crystal; system; theory; remark; result
isolated system of one neutral titanium atom and one neutral barium atom; lowest electronic state found, relative to the separate atoms; scalar-relativistic MP2; not checked against measurements; energy relative to the separated atoms at R = 2 Å 2.385 eV
an isolated pair of neutral Ir and Hg atoms; lowest electronic state found, relative to the separate atoms; scalar-relativistic PBE0; not checked against measurements; "energy relative to the separated atoms at R = 0.45 Å 8061.1 eV; energy relative to the separated atoms at R = 0.5 Å 5588.2 eV; energy relative to the separated atoms at R = 0.6 Å 2889.7 eV; energy relative to the separated atoms at R = 0.7 Å 1611.4 eV; energy relative to the separated atoms at R = 0.8 Å 937.6 eV; energy relative to the separated atoms at R = 0.9 Å 563.5 eV"